r2SCAN meta-GGA predicts that a free-standing 2D crystal of TiMoTe<sub>4</sub> (C2/m, no. 12) (2 layers) has a D(E) averaged from about 0.2 eV below to about 0.2 eV above E<sub>F</sub> of 0.520 states/eV per atom.
DFT (PBEsol) gives the (1 0 0) surface plane of LiLaBi<sub>2</sub> (P4/nmm, no. 129) (6.8 Å film) (remark: doubtful) a D(E) averaged from about 0.2 eV below to about 0.2 eV above E<sub>F</sub> of 0.149 states/eV per atom.
DFT (PBE) predicts that the (11-20) surface plane of hexagonal close-packed Ag (8.6 Å film) has a D(E) averaged from about 0.2 eV below to about 0.2 eV above E<sub>F</sub> of 0.263 states/eV per atom.
DFT (PBE) gives Co3Al4 (C2/m) a D(E) averaged from about 0.2 eV below to about 0.2 eV above E<sub>F</sub> of 0.891 states/eV per atom.
DFT (PBE) gives the (1 1 0) surface plane of IrPtCoAl<sub>3</sub> (P4mm, no. 99) (8.1 Å film) a D(E) averaged from about 0.2 eV below to about 0.2 eV above E<sub>F</sub> of 0.618 states/eV per atom.
r2SCAN meta-GGA predicts that a thin (001)-oriented layer of W<sub>2</sub>Mo (about 14 Å thick, with Ta for the outermost W) has a D(E) averaged from about 0.2 eV below to about 0.2 eV above E<sub>F</sub> of 0.824 states/eV per atom.
DFT (PBEsol) gives PdNiGeSi (Pmn2<sub>1</sub>, no. 31) a D(E) averaged from about 0.2 eV below to about 0.2 eV above E<sub>F</sub> of 0.298 states/eV per atom.
PBE+D3(BJ) gives CuScAsCl (R3m, no. 160) a D(E) averaged from about 0.2 eV below to about 0.2 eV above E<sub>F</sub> of 0.899 states/eV per atom and an average Fermi velocity of 2.501 10⁵ m/s.
DFT (PBEsol) gives Al2CS (R-3m) (remark: doubtful) a D(E) averaged from about 0.2 eV below to about 0.2 eV above E<sub>F</sub> of 0.042 states/eV per atom.
DFT (PBE) gives the (1 0 0) surface plane of LaPd<sub>2</sub>Si<sub>2</sub> (I4/mmm, no. 139) (6.5 Å film) a D(E) averaged from about 0.2 eV below to about 0.2 eV above E<sub>F</sub> of 0.912 states/eV per atom.
PBE+D3 predicts that a free-standing 2D crystal of CuSnO<sub>2</sub> (P4mm, no. 99) (2 layers) (remark: doubtful) has a D(E) averaged from about 0.2 eV below to about 0.2 eV above E<sub>F</sub> of 0.317 states/eV per atom.
DFT (PBEsol) predicts that the (0 1 0) surface plane of CrFeAs<sub>2</sub> (Pmc2<sub>1</sub>, no. 26) (18.1 Å film) has a D(E) averaged from about 0.2 eV below to about 0.2 eV above E<sub>F</sub> of 0.708 states/eV per atom, a spin polarisation in the vicinity of the Fermi level of -27.10 % and a maximum atom-resolved spin moment of 2.069 μB.
DFT (PBEsol) gives the (11-20) surface plane of delta-WN (P-6m2, no. 187) (10.0 Å film) a D(E) averaged from about 0.2 eV below to about 0.2 eV above E<sub>F</sub> of 0.444 states/eV per atom.
r2SCAN meta-GGA gives the (11-20) surface plane of WC-type MoP (6.4 Å film) a D(E) averaged from about 0.2 eV below to about 0.2 eV above E<sub>F</sub> of 0.690 states/eV per atom.
DFT-LDA predicts that the (1 1 0) surface plane of tetragonal LaC<sub>2</sub> (I4/mmm, no. 139) (16.8 Å film) has a D(E) averaged from about 0.2 eV below to about 0.2 eV above E<sub>F</sub> of 0.314 states/eV per atom.
DFT (PBEsol) gives the (11-20) surface plane of Sc<sub>2</sub>V (P-6m2, no. 187) (4.7 Å film) a D(E) averaged from about 0.2 eV below to about 0.2 eV above E<sub>F</sub> of 1.516 states/eV per atom, a spin polarisation in the vicinity of the Fermi level of -8.25 % and a maximum atom-resolved spin moment of 1.408 μB.
DFT (PBEsol) predicts that the (1 1 0) surface plane of AgSe (F-43m, no. 216) (12.4 Å film) has a D(E) averaged from about 0.2 eV below to about 0.2 eV above E<sub>F</sub> of 0.913 states/eV per atom.
DFT-LDA predicts that ZrTiP2Cl2 (Pmm2, orthorhombic) has a D(E) averaged from about 0.2 eV below to about 0.2 eV above E<sub>F</sub> of 0.175 states/eV per atom.
RPBE gives the (1 1 1) surface plane of Ir<sub>2</sub>P (Fm-3m, no. 225) (12.9 Å film) a D(E) averaged from about 0.2 eV below to about 0.2 eV above E<sub>F</sub> of 0.409 states/eV per atom.
r2SCAN meta-GGA gives the (010) surface of NbW2Mo2 (Cm) (4.5 Å film) a D(E) averaged from about 0.2 eV below to about 0.2 eV above E<sub>F</sub> of 1.088 states/eV per atom.
DFT-LDA gives the (100) surface of TiNiGe2 (Pmn21) (7.7 Å film) a D(E) averaged from about 0.2 eV below to about 0.2 eV above E<sub>F</sub> of 0.633 states/eV per atom.
PBE+D3(BJ) predicts that a free-standing 2D crystal of 6R-TaS<sub>2</sub> (2 layers) has a D(E) averaged from about 0.2 eV below to about 0.2 eV above E<sub>F</sub> of 0.597 states/eV per atom.
DFT (PBEsol) predicts that the (1 1 0) surface plane of Al<sub>2</sub>MnCu (P4/mmm, no. 123) (4.0 Å film) has a D(E) averaged from about 0.2 eV below to about 0.2 eV above E<sub>F</sub> of 0.598 states/eV per atom, a spin polarisation in the vicinity of the Fermi level of -22.64 % and a maximum atom-resolved spin moment of 2.965 μB.
DFT (PBEsol) gives AgAl (P-6m2, no. 187) a D(E) averaged from about 0.2 eV below to about 0.2 eV above E<sub>F</sub> of 0.240 states/eV per atom and an average Fermi velocity of 9.819 10⁵ m/s.
WC predicts that a thin (001)-oriented layer of VW<sub>2</sub> (about 13 Å thick ({110} on the underlying cubic axes), with Mo for the outermost W) has a D(E) averaged from about 0.2 eV below to about 0.2 eV above E<sub>F</sub> of 0.705 states/eV per atom.
DFT (PBEsol) gives the (1 1 0) surface plane of ordered Zr<sub>0.5</sub>Ti<sub>0.5</sub>Si<sub>2</sub> (F222, no. 22) (6.4 Å film) a D(E) averaged from about 0.2 eV below to about 0.2 eV above E<sub>F</sub> of 0.573 states/eV per atom.
DFT (PBEsol) predicts that the (100) surface of PdCu5 (C2/m) (19.0 Å film) has a D(E) averaged from about 0.2 eV below to about 0.2 eV above E<sub>F</sub> of 0.361 states/eV per atom.
DFT (PBEsol) gives the (0 0 1) surface plane of AuCu<sub>2</sub>Sn (Cmcm, no. 63) (8.8 Å film) a D(E) averaged from about 0.2 eV below to about 0.2 eV above E<sub>F</sub> of 0.313 states/eV per atom.
PBE+D3(BJ) gives a sheet of Zn2Sn2Se3Te3 (Cm) (1 layer) a D(E) averaged from about 0.2 eV below to about 0.2 eV above E<sub>F</sub> of 0.335 states/eV per atom.
DFT (PBE) predicts that the (11-20) surface of HfZr (P-6m2) (8.0 Å film) (remark: doubtful) has a D(E) averaged from about 0.2 eV below to about 0.2 eV above E<sub>F</sub> of 0.941 states/eV per atom.
DFT (PBE) predicts that the (11-20) surface of TaSiC2 (R3m) (4.8 Å film) has a D(E) averaged from about 0.2 eV below to about 0.2 eV above E<sub>F</sub> of 0.294 states/eV per atom.
DFT (PBEsol) gives the (11-20) surface of Nb2CN (R-3m) (9.4 Å film) a D(E) averaged from about 0.2 eV below to about 0.2 eV above E<sub>F</sub> of 0.476 states/eV per atom.